DFT results

1. pair of neutral Os and Pb atoms in vacuum, lowest electronic state found, unrestricted calculation: scalar-relativistic r²SCAN (remark: spin-contaminated, so the true ground state's may differ) twice the total spin projection (2S_z) at 0.45 Å 2, twice the total spin projection (2S_z) at 2.4 Å 2